First-principles data

InGaZnO4 quenched into the amorphous state at 270 K ps⁻¹, O atom (bonded to 2 In and 2 Ga; 3.90 Å from the defect) at an O vacancy (charge +2; the missing O was bonded to 1 In, 2 Ga and 1 Zn; nearest metals Ga at 2.1 Å, In at 2.2 Å, Ga at 2.3 Å, Zn at 2.4 Å and Ga at 3.6 Å) by LAK on r²SCAN geometries (remark: such values missed their lab check; a learned potential made the glass) -> ¹⁷O QCC (C_Q) 1.69 MHz
a-SiO2 (4.1 OH/nm²), reaction BuNH2 → C4H10N* + H* (by N-H scission, opening one of the surface's Si-O bonds; BuNH2 = butylamine), 1.45 nm² cell, gas at 10 Pa by transition-state theory on HSE06-D3(BJ)//r²SCAN+rVV10 (remark: r2SCAN+rVV10 missed its lab check on sticking probabilities; one patch of a glass that a learned potential made; the slab has a lower form; with estimated vibrations) -> common logarithm of the forward reaction rate coefficient (per second, from the adsorbed state) at 250 °C -2.4
monoclinic HfO2 (space group P21/c), La on Hf's site, charge +2, spin 3/2, about C1 symmetry, nucleus: O with 3 Hf at 2.13 to 2.17 Å, 1 La at 2.37 Å and 1 O at 2.37 Å, 2.37 Å from the atom with the most spin by HSE (remark: a lower, rearranged state exists) -> ¹⁷O principal hyperfine coupling constant (smallest in magnitude) 1.06 MHz, ¹⁷O principal hyperfine coupling constant (middle by magnitude) 1.28 MHz, oxygen-17 hyperfine interaction tensor eigenvalue farthest from zero -8.64 MHz, core spin-polarisation contribution to A_iso(¹⁷O) 2.70 MHz
bond scission of adsorbed CCCCHO that gives CCCCO* and H* on ruthenium (10-11) by harmonic transition-state theory on optB88-vdW//rev-vdW-DF2 (remark: the same calculation in rev-vdW-DF2 missed its lab check on barriers) -> log10(k_f/s⁻¹) at 200 °C 5.5, log10(k_f/s⁻¹) at 300 °C 6.9, log10(k_f/s⁻¹) at 400 °C 7.9, base-10 logarithm of the per-site reverse rate constant in s⁻¹ at 300 °C and unit coverages 7.0
Si(100)-(2×1), with one Cl on each dimer atom, etch step (*O)(*Si)(*SiCl)SiCl + Cl2(g) → (*O)(*Si)SiCl2 + *SiCl2 (Cl2 breaking the Si-Si dimer bond; O inserted in one of its back bonds), 1.18 nm² cell by HSE06-D3(BJ)//r²SCAN+rVV10 with a ωB97M-V cluster correction (remark: r2SCAN+rVV10 missed its lab check on barriers; a lower path may exist; the molecule's second half may instead land elsewhere or escape) -> reverse barrier 3.30 eV